We ran scalar-relativistic CCSD(T) on a free pair of neutral helium and tantalum atoms (lowest electronic state obtained, classical binary collision, repulsive part of the potential only, energy in the centre-of-mass frame) (remark: not checked against measurements) and found that its momentum-transfer cross section (at 100 eV) is 1.73 Å², its momentum-transfer cross section (at 300 eV) is 0.894 Å², its momentum-transfer cross section (at 1000 eV) is 0.384 Å² and its momentum-transfer cross section (at 3000 eV) is 0.155 Å². When CH3OH adsorbed on Ru(0001) already carrying 11.8 O adatoms per square nanometre (slab cell with a surface area of 1.02 nm²) is calculated with RPBE//rev-vdW-DF2 (remark: the same calculation in rev-vdW-DF2 missed its lab check on clean surfaces), the adsorption energy (negative if bound) is 0.02 eV and the change in adsorption energy from the clean surface (positive if weaker) is 0.14 eV. We ran optB88-vdW//rev-vdW-DF2 on the reaction Mo((CH3)3CNH)(NH3)* → Mo((CH3)3CN)(NH3)* + H* on Mo/N-terminated β-Mo2N(001) (remark: this method puts whole depositions too far uphill) and found that its reaction energy (each species adsorbed separately) is -0.13 eV. We ran ωB97M-V//ωB97X-D3(BJ) on the gas-phase reaction CoCp(CO) + Si(OH)(OSiH3)3 → CoH(OSi(OSiH3)3)Cp(CO) (second reactant: a molecular model of a lone silanol; surface modeled: silica) (remark: not checked against measurements) and found that its reaction enthalpy at 298 K is 5.4 kJ/mol, its Gibbs energy of reaction at 100 °C and 1 bar is 93.5 kJ/mol, its Gibbs energy of reaction at 200 °C and 1 bar is 117.5 kJ/mol, its Gibbs energy of reaction at 300 °C and 1 bar is 141.5 kJ/mol and its Gibbs energy of reaction at 400 °C and 1 bar is 165.4 kJ/mol.